Simulation summary

At the GGA-PBEsol level, a Ni-for-Pd substitution (Ni_Pd) (site 2 of 3) in Bi2Pd3S2 (C2/m) (1/12 substitution) shows a substitution energy of 0.14 eV.

At the GGA-PBEsol level, a Cl-for-Te substitution (Cl_Te) (7-fold site) in PtNaKTe2 (Cmc21) (1/12 substitution) shows a substitution energy of 0.01 eV.